Calculated properties

| Compound | Symmetry | Theory | Remark | ΔH$_{f}$ [eV per atom] | experimental value |
|---|---|---|---|---|---|
| Pb3Zr2TiO9 | Amm2 | LDA | doubtful: it includes the strain energy of another functional's geometry | -2.70 | - |
| ordered Zr$_{0.5}$Ti$_{0.5}$Ta$_{2}$Si$_{6}$ | P2 | PET-MAD-S 1.6 (machine-learned potential) | - | -0.48 | - |
| Sr$_{5}$V$_{5}$Si$_{6}$ | Cm | r²SCAN | doubtful: it includes the strain energy of another functional's geometry | -0.10 | - |
| ZrMoS$_{3}$Te | P3m1 | PBE+D3(BJ) | - | -0.94 | - |
| PbSrHf$_{2}$O$_{6}$ | Fm-3m | SevenNet-l3i5+D3(BJ) (machine-learned potential) | - | -3.03 | - |
| magnetite (Fe3O4) | Fd-3m | PBEsol | - | -1.34 | formation enthalpy -1117 kJ/mol (cubic, 293 K) |
| HfZrIr$_{6}$B | P4mm | PBE | - | -0.75 | - |
| Cs$_{2}$Bi$_{2}$Fe$_{2}$O$_{7}$ | P-3m1 | PBE+U | - | -1.72 | - |
| Sr2HfNbO6 | I4/m | PBE | doubtful: it includes the strain energy of another functional's geometry | -3.06 | - |
| Ba$_{3}$O$_{2}$Se | I4/mmm | RPBE+D3 | doubtful: it includes the strain energy of another functional's geometry | -2.07 | - |
| RuIrCo | P3m1 | PET-OMat-S (machine-learned potential) | - | 0.09 | - |
| MgMnSeTe | Pmm2 | PBEsol | not the ground state | -0.52 | - |
| AgAuSn | I4mm | PBEsol | - | -0.09 | - |
| ordered Ta$_{0.4}$Nb$_{0.6}$N | R-3m | LAK | - | -0.97 | - |
| paraelectric lithium metatantalate | - | PBE | - | -2.69 | LiTaO3 (hexagonal, R3c): formation enthalpy -1419.2 kJ/mol (298 K) |
| HgGaTe$_{2}$ | R-3m | r²SCAN | doubtful: it includes the strain energy of another functional's geometry | -0.16 | - |